(0001) cleavage of rhombohedral IGZO (InGaZnO₄) (R3m) (cation-ordered R3m structure, cut between atomic planes 1.96 Å apart, with O outermost on one side and Ga and O on the other) was studied in r2SCAN, where its unrelaxed E_sep (opening δ = 0.15 Å) equals 0.155 J/m², its unrelaxed E_sep (opening δ = 0.3 Å) equals 0.497 J/m², its unrelaxed E_sep (opening δ = 0.45 Å) equals 0.911 J/m², its unrelaxed E_sep (opening δ = 0.5 Å) equals 1.056 J/m², its unrelaxed E_sep (opening δ = 0.6 Å) equals 1.342 J/m² and its unrelaxed E_sep (opening δ = 0.8 Å) equals 1.865 J/m².
Within r2SCAN, (111) cleavage with He occupying interstitial sites on the fracture plane in cubic rhodium metal (Rh) (Fm3̄m) (4.0 He per nm² or 1 per 4 primitive cells of the plane, neutral cell, cut between atomic planes 2.19 Å apart) (remark: r2SCAN probably overstates the clean faces' magnetism) is found to have an unrelaxed cleavage energy at full separation of 2.435 J/m².
Cleavage along a (101̄0) plane doped with C at N sites in hexagonal aluminum nitride (AlN) (P6₃mc) (wurtzite structure, 1.62 C per nm² or 1 per 4 primitive cells of the plane, neutral cell, cut between atomic planes 1.79 Å apart, with Al and N outermost on both sides) was studied in r2SCAN, where its unrelaxed E_sep (opening δ = 0.25 Å) equals 0.576 J/m², its unrelaxed E_sep (opening δ = 0.45 Å) equals 1.415 J/m², its unrelaxed E_sep (opening δ = 0.65 Å) equals 2.274 J/m², its unrelaxed E_sep (opening δ = 0.9 Å) equals 3.212 J/m², its unrelaxed E_sep (opening δ = 1.4 Å) equals 4.503 J/m² and its unrelaxed E_sep (opening δ = 2.2 Å) equals 5.396 J/m².